First-principles data

formula, symmetry, method, mean atomic volume [A^3/atom]
AlCo₂Zr₂, Immm, EAM (force field), 17
ordered Sr₂InAu₃Sn₀.₅Ge₃.₅, I-42m, DFT-r2SCAN, 23